According to r²SCAN+U, Ti13Sr2O22 (C2) has a nearest-neighbour Ti–O distance of 1.91 Å and a nearest-neighbour Sr–O distance of 2.67 Å. At the DFT-r2SCAN level, ScLaF6 (Fm-3m) shows a nearest-neighbour Sc–F distance of 2.02 Å and a nearest-neighbour La–F distance of 2.34 Å. According to DFT-r2SCAN, BiPtCa (P63mc) has a nearest-neighbour Pt–Bi distance of 2.82 Å and a nearest-neighbour Ca–Pt distance of 3.05 Å. According to DFT-r2SCAN, RbIrS2 (R-3m) has a nearest-neighbour Ir–S distance of 2.42 Å and a nearest-neighbour Rb–S distance of 3.22 Å. According to r²SCAN+rVV10, Cs3Sr2I2Cl5 (I4/mmm) has a nearest-neighbour Sr–Cl distance of 2.81 Å, a nearest-neighbour Sr–I distance of 3.23 Å and a nearest-neighbour Cs–Cl distance of 3.78 Å. According to r²SCAN+rVV10, TlH2F10As (P21/c) has a nearest-neighbour H–F distance of 0.96 Å, a nearest-neighbour As–F distance of 1.71 Å and a nearest-neighbour Tl–F distance of 2.11 Å. According to DFT-r2SCAN, Ir2MnTi (P4/mmm) has a nearest-neighbour Mn–Ir distance of 2.67 Å and a nearest-neighbour Ti–Ir distance of 2.67 Å. According to r²SCAN+rVV10, BPSe4 (I222) has a nearest-neighbour B–Se distance of 2.07 Å and a nearest-neighbour P–Se distance of 2.21 Å. At the r²SCAN+rVV10 level, HgTlK2Br5 (Cmc21) shows a nearest-neighbour Hg–Br distance of 2.68 Å, a nearest-neighbour Tl–Br distance of 3.11 Å and a nearest-neighbour K–Br distance of 3.18 Å. According to DFT-r2SCAN, ZnAu5Sc6 (Cmmm) has a nearest-neighbour Sc–Au distance of 2.76 Å and a nearest-neighbour Sc–Zn distance of 2.93 Å. According to DFT-r2SCAN, ZrNb3O6 (R-3) has a nearest-neighbour Zr–O distance of 2.02 Å and a nearest-neighbour Nb–O distance of 2.04 Å. At the r²SCAN+U level, NiN3O9 (Ima2) shows a nearest-neighbour N–O distance of 1.20 Å and a nearest-neighbour Ni–O distance of 1.98 Å. According to r²SCAN+rVV10, NaPa2Cl11 (Ibam) has a nearest-neighbour Pa–Cl distance of 2.50 Å and a nearest-neighbour Na–Cl distance of 2.80 Å. According to DFT-r2SCAN, ZnSrAsH (P4/nmm) has a nearest-neighbour Sr–H distance of 2.47 Å and a nearest-neighbour Zn–As distance of 2.56 Å. At the r²SCAN+U+rVV10 level, MnInBr2Cl (P21/m) shows a nearest-neighbour Mn–Cl distance of 2.47 Å, a nearest-neighbour Mn–Br distance of 2.67 Å and a nearest-neighbour In–Cl distance of 2.98 Å. At the r²SCAN+rVV10 level, Ga3KCl8 (C2/m) shows a nearest-neighbour Ga–Cl distance of 2.17 Å and a nearest-neighbour K–Cl distance of 3.16 Å.